Calculated properties

wurtzite aluminum nitride, Ir-for-Al substitution by HSE06 hybrid DFT -> highest stable charge 2 e
cubic scandium oxide, As interstitial by r²SCAN with HSE06 band edges (remark: a lower state may be missing; a further charge may be stable) -> highest stable charge 5 e
4H-silicon carbide [P6$_3$mc, #186], Ta-for-Si substitution, on the 2a site with 4 C neighbours at a mean 1.88 Å by DD-RSH-CAM (remark: a lower state may be missing; a further charge may be stable) -> highest stable charge 1 e, lowest stable charge -1 e
tungstenite (tungsten disulfide) [P6$_3$/mmc, #194], Cl-for-S substitution by HSE06 hybrid DFT (remark: this method missed its lab check) -> highest stable charge 1 e
cubic cuprous oxide [Pn$\bar{3}$m, #224], Co interstitial by HSE06 hybrid DFT (remark: a lower state may be missing; this method missed its lab check) -> highest stable charge 1 e, lowest stable charge 0.00 e
h-boron nitride [P6$_3$/mmc, #194], As-for-N substitution by HSE06 hybrid DFT -> highest stable charge 1 e, lowest stable charge -1 e
o-hafnium oxide [Pca2$_1$, #29], Si interstitial by HSE06 hybrid DFT (remark: a lower state may be missing; this method missed its lab check) -> highest stable charge 4 e
zinc-blende AlAs [F-43m], Zr on Al's site by r²SCAN with HSE06 band edges (remark: a further charge may be stable; this method missed its lab check) -> highest stable charge 1 e, lowest stable charge 0.00 e